{"formula": "vacuum-separated ZrO2 (111) slab containing 6 cation layers and constructed from the monoclinic structure (space group P21/c)", "case": "clean surfaces, 1 substitutional Al_Zr and 1 H interstitial in a 49 Å² lateral cell, dopants in the second cation layer", "xc": "PBEsol on r2SCAN+rVV10 geometries", "remark": "not checked against measurements", "solution energy (taking up corundum and H2O and giving off monoclinic ZrO2) [eV per Al]": 0.709, "change on doping in the vacuum-level step (face near the dopants minus far face) [eV]": 0.21}
{"formula": "amorphous 1:1:2 indium-gallium-zinc oxide", "case": "Ga atom (bonded to 4 O; 3.04 Å from the defect) at interstitial H (charge -1; as a hydroxyl; nearest metals Zn at 2.4 Å, Zn at 2.5 Å, Zn at 2.5 Å, Ga at 2.5 Å and Zn at 2.9 Å)", "xc": "LAK on r2SCAN geometries", "remark": "such values missed their lab check; a learned potential made the glass; it may ionize in a larger cell; metals trap two of the electrons, and in HSE06 such forms are almost never as stable as charge +1", "quadrupole coupling C_Q of ⁷¹Ga [MHz]": 9.9}
{"formula": "monoclinic Hf0.5Zr0.5O2, space group P21/c, doped with lithium (6.25% of cation sites) and containing 4.69% compensating oxygen vacancies", "case": "σ = 0, single SQS configuration, Hf15Zr15Li2O61", "xc": "r2SCAN+rVV10", "remark": "not checked against measurements", "mean optical permittivity": 4.54}
{"formula": "aluminum nitride (AlN)", "case": "scandium–boron complex (Sc_Al–B_Al), charge +1, spin 1/2, about Cs symmetry, nucleus: N with 1 B at 1.48 Å, 2 Al at 1.93 Å and 1 Sc at 2.12 Å, 3.25 Å from the atom with the most spin", "xc": "DFT-HSE06", "net p spin on the atom (in its PAW sphere) [electrons]": 0.016}
{"formula": "reaction Al(CH3)* → Al* + CH3* on Al/Rh-terminated RhAl(110) precovered with 5.9 P per nm²", "case": "slab area 1.01 × 10⁻¹⁴ cm² per cell", "xc": "optB88-vdW//rev-vdW-DF2", "remark": "the same calculation in rev-vdW-DF2 missed its lab check on clean surfaces' barriers; the surface itself rearranges; the barrier may be too low, as DFT didn't follow the whole path", "activation barrier from the adsorbed reactant [eV]": 1.40, "reverse activation barrier from the separately adsorbed products [eV]": 1.23, "energy of the transition state less that on the clean surface, both relative to the gas [eV]": -0.13}
{"formula": "magnesium oxide (MgO)", "case": "nitrogen–nitrogen complex (N_O–N_O), charge +1, spin 1/2, about D2h symmetry, nucleus: N with 1 N at 1.47 Å and 4 Mg at 1.97 to 2.25 Å, part of the defect and with the most spin, mean of 2 alike", "xc": "DFT-HSE06", "remark": "this charge is never the stable one", "net p spin on the atom (in its PAW sphere) [electrons]": 0.283}
{"formula": "gas-phase ligand-exchange reaction CuI + BCl3 → CuCl + BCl2I", "xc": "PW6B95-D3(BJ)//ωB97X-D3(BJ)", "remark": "not checked against measurements", "reaction enthalpy at 298 K [kJ/mol]": 73.0}
{"formula": "amorphous Ga-Zn mixed oxide with a molar Ga-to-Zn ratio of 1:1", "case": "O atom (bonded to 1 Ga and 3 Zn; 3.87 Å from the defect) at an O vacancy (charge 0; the missing O was bonded to 2 Ga and 1 Zn; nearest metals Ga at 1.4 Å, Zn at 1.9 Å, Ga at 2.0 Å, Ga at 3.3 Å and Ga at 3.4 Å)", "xc": "LAK on r2SCAN geometries", "remark": "such values missed their lab check; a learned potential made the glass; the sign means little, as η is near 1", "quadrupole coupling C_Q of ¹⁷O [MHz]": -2.62}
{"formula": "O-site vacancy in 5:1 In:Si amorphous oxide (cation atomic ratio)", "case": "E_F = E_CBM, μ = ½E(O2)", "xc": "DFT-HSE06", "remark": "a learned potential made the glass; not checked against measurements; some of its traps are shallow in r2SCAN, and may ionise in a larger cell", "standard deviation over sites of the formation energy (charge 0) [eV]": 0.68}
{"formula": "Ag_i point defect near the interface of a-HfO2 on a-InGaZn4O7", "case": "3.7 Å deep in a-InGaZn4O7 from interface 2, 4 O bonded in charge state +5, 3 O + 3 Zn bonded in charge state +1", "xc": "TASK", "remark": "one site in one model; a metastable level in HSE06; the glass itself may hold the carrier; includes a wider rearrangement of the stack; involves a charge at which the stack's own anions bond to each other; the defect moves or rebonds away from this site; its depth differs with its charge", "transition level above valence band of amorphous InGaZn4O7 (+4/+3) [eV]": 0.20}
{"formula": "hafnium sulfide (HfS2)", "sg": "P-3m1", "case": "1T, (0001)[1-100] shear, other stresses relaxed", "xc": "r2SCAN+rVV10", "remark": "the indices depend on the axes' setting, which may be turned 180° about c from the usual one", "gap between the layers (at 8.7% shear strain) [Å]": 3.065, "gap between the layers (at 10.5% shear strain) [Å]": 3.083, "gap between the layers (at 14% shear strain) [Å]": 3.119}
{"formula": "Si• with Ge, O and Si back bonds near the interface of HfO2/SiO2 on Si0.5Ge0.5(001) coherently strained to Si", "case": "0.4 Å into the Si0.5Ge0.5 from interface 4, the lower (001) face of Si0.5Ge0.5 against SiO2, total charge 0, reaction: Si-H + HF → Si-F + H2", "xc": "HISS + transition-state theory with a kT/h prefactor", "remark": "one path at one site in one model; an end point may not be fully relaxed; not checked against measurements", "log10 of the zero-point-corrected forward rate per second (at 125 °C)": -8.6, "log10 of the zero-point-corrected forward rate per second (at 400 °C)": 0.4, "log10 of the zero-point-corrected reverse rate per second (at 125 °C)": -22.0, "log10 of the zero-point-corrected reverse rate per second (at 400 °C)": -7.5}